First-principles data

IrPtGe2 (space group #11) was studied in r²SCAN, where its permittivity at 633 nm (ε1) equals 8.8 and its permittivity at 633 nm (ε2) equals 17.

Within HSE06, C8H8F6N2O4S2 (space group #9) is found to have a calculated least direct gap of 5.80 eV and a calculated band gap with spin-orbit coupling of 5.80 eV.

RbTl3Mn2Cl9 (space group P-3m1) was studied in HSE06, where its calculated gap of one spin equals 4.91 eV.

KNa2IrCl6 (space group #146) was studied in r²SCAN+rVV10, where its hole mass (in the ab plane) equals 4.5 m_e and its hole mass (along c) equals 3.6 m_e.